DFT results

With HSE06 at r2SCAN's lattice, we obtain for a pair made of C at the B position and Mg at the B position in cubic BN (F-43m) (charge 0, Cs symmetry) a d_min(C–N) at the defect of 1.432 Å.